Computed values

GGA-PBEsol predicts that SrNi2As2 in I4/mmm has a net moment of 0.00 μB/atom.

r²SCAN gives titanium thallium carbide (Ti₃TlC) in Pm3̄m, #221 a net moment of 0.00 μB/atom.